Simulation summary

Calculations on the (110) surface of V6GaSi (Pm-3) (ending in half a plane of V over 2 V and GaSi) with DFT (r2SCAN) yield a vacuum work function of 3.95 eV. Calculations on the MgZn2-type Os2Dy(10-11) surface (outermost layer Os, subsurface DyOs) with DFT (r2SCAN) yield a vacuum work function of 3.57 eV. With r2SCAN+rVV10, we obtain for the Y8Si3AsTe4(10-11) surface (R-3m) (outermost layer 2 Y, subsurface SiAsTe2) a vacuum work function of 2.06 eV. Calculations on the (001) surface of Ti4O (Pmmm) (ending in Ti2O over 2 Ti) with DFT (r2SCAN) yield a vacuum work function of 2.97 eV. With DFT (r2SCAN), we obtain for the AgMgY(11-21) surface (P-62m) (outermost layer 2 Ag, subsurface 2 Y) a vacuum work function of 3.46 eV. With DFT (r2SCAN), we obtain for the (11-20) surface of ErMgPd (P-62m) (ending in Mg over 2 Er) a vacuum work function of 3.13 eV. Calculations on the (001) surface of Y2AgAu3Al4 (P-4m2) (ending in Y over Au) with DFT (r2SCAN) yield a vacuum work function of 2.90 eV. Calculations on the Mn2ScBC(001) surface (Cmcm) (outermost layer half a plane of ScB, subsurface Mn) with DFT (r2SCAN) yield a vacuum work function of 3.14 eV. With DFT (r2SCAN), we obtain for the (131) surface of Y3Mg2Au3In (Amm2) (ending in 2 Au over 2 Y) a vacuum work function of 3.54 eV. Calculations on the (100) surface of Hf3Zr3In2 (Pmmm) (ending in Hf2In2 over HfZr3) with DFT (r2SCAN) yield a vacuum work function of 3.87 eV. With DFT (r2SCAN), we obtain for the shandite In2Co3S2(10-11) surface (outermost layer S, subsurface Co2In) a vacuum work function of 5.32 eV. Calculations on the Bi8Se9(0001) surface (R-3m) (outermost layer Bi, subsurface Bi) with r2SCAN+rVV10 yield a vacuum work function of 4.26 eV. Calculations on the GaCo3(110) surface (Fm-3m) (outermost layer GaCo3, subsurface GaCo3) with DFT (r2SCAN) yield a vacuum work function of 4.90 eV. Calculations on the PtIrY2Si4(100) surface (Amm2) (outermost layer YIrSi2, subsurface YPtSi2) with DFT (r2SCAN) yield a vacuum work function of 4.11 eV. Calculations on the Pd2MgLaGe2(10-12) surface (P-3m1) (outermost layer Ge, subsurface LaMgPd2) with DFT (r2SCAN) yield a vacuum work function of 3.98 eV. Calculations on the Ga2Ni4La3(001) surface (C2/m) (outermost layer La, subsurface Ni) with DFT (r2SCAN) yield a vacuum work function of 2.27 eV.